formula, system, functional, remark, result
antipolar orthorhombic (Pbca) ZrO2 with Te on 3.12% of the cation sites, "stress-free, one quasi-random Zr31TeO64 cell", DFT-LDA, not checked against measurements, shortest axis of the pseudocubic unit cell 4.996 Å; intermediate pseudocubic lattice constant 5.040 Å; longest pseudocubic lattice parameter 5.218 Å
the reaction CN* → C* + N* on Al-terminated θ-CuAl2(001), -, RPBE//rev-vdW-DF2, the surface itself rearranges, activation energy from the adsorbed reactant 1.71 eV
InF3(01-12), "reaction In* + 3 F* + H(Me2amd)(g) → In vacancy + InF2(Me2amd)(g) + HF(g) (Me2amd = N,N'-dimethylacetamidinate) at a top In atom (originally bonded to 6 F), 1.17 nm² cell", r2SCAN+rVV10, this method missed its lab check on which materials etch, "overall reaction energy, normalized per atom removed 4.31 eV"
product complex of the gas-phase ligand exchange Mo(CH2CHCH2)Cp(CO)2 + BH3 → MoHCp(CO)2 + BH2CH2CHCH2, spin-zero state, ωB97M-V//ωB97X-D3(BJ), not checked against measurements, enthalpy relative to the separated reactants at 298 K -80.0 kJ/mol